crystal & case & functional & remark & mean energy of formation per adsorbate from Cl2(g) at 11.2 per nm² [eV] \\
\hline
atomic chlorine overlayer on the rhodium (100) surface & surface cell area 1.16 nm² & rev-vdW-DF2 & lies above a mixture of thinner and denser layers in rev-vdW-DF2 & -1.53 \\